{"formula": "Ga2InScO6", "sg": "R3", "xc": "WC", "volume [Å³/atom]": 10.9}
{"formula": "Cu", "case": "(001)-oriented slab, t ≈ 14 Å, outermost Cu atoms replaced with Pd", "xc": "r2SCAN+rVV10", "density of states within about 0.2 eV of the Fermi level [states/eV per atom]": 0.416}
{"formula": "WS2", "sg": "P63/mmc", "case": "sheet, 1 layer", "xc": "SevenNet-0+D3(BJ) (machine-learned potential)", "cleavage energy [J/m2]": 0.52}
{"formula": "Mo3TaN4", "sg": "C2/m", "case": "W_Mo (site 1 of 2), doped with 16.7% tungsten", "xc": "DFT-PBEsol", "lattice constant a [Å]": 12.40, "lattice constant b [Å]": 2.859, "lattice constant c [Å]": 4.920, "mean distance from the doped site to its 6 nearest neighbours [Å]": 2.173, "change in volume per atom [%]": 0.167}
{"formula": "AuCu3-type Sn3La", "case": "(1 1 1)-oriented surface, film thickness 11.1 Å", "xc": "DFT-PBE", "work function [eV]": 3.62}
{"formula": "stishovite (SiO2)", "sg": "P4_2/mnm", "case": "(1 1 0)-oriented surface, film thickness 8.8 Å", "xc": "DFT (LDA)", "mean distance to the nearest neighbour [Å]": 1.726, "distance between the film's outermost nuclei [Å]": 8.210, "shortest distance between two atoms [Å]": 1.668}
{"formula": "PtZrGe2", "sg": "Pmn2_1", "case": "(1 0 0)-oriented surface, film thickness 6.1 Å", "xc": "DFT-PBEsol", "work function [eV]": 4.44}
{"formula": "ordered Hf0.25Ti0.75N", "sg": "Pm-3m", "case": "O_i^×, supercell of 32 atoms", "xc": "DFT (LDA)", "density of states within about 0.4 eV of the Fermi level [states/eV per atom]": 0.414}
{"formula": "rocksalt YP", "sg": "Fm-3m", "xc": "DFT-PBEsol", "density of states within about 0.4 eV of the Fermi level [states/eV per atom]": 0.116}
{"formula": "CuNiO4", "sg": "Imma", "case": "(1 1 0)-oriented surface, film thickness 7.9 Å", "xc": "DFT-PBEsol", "net moment [μB/atom]": 0.10}
{"formula": "YAl2N3", "sg": "Cmc21", "case": "neutral N vacancy (5-fold site), 36-atom cell, from the pure elements", "xc": "PET-OMat-S (machine-learned potential)", "defect formation energy [eV]": 4.12}
{"formula": "Ag4Ga4S6TeSe", "sg": "P1", "xc": "mBJ", "remark": "doubtful", "hole mass (harmonic mean over directions) [m_e]": 0.853}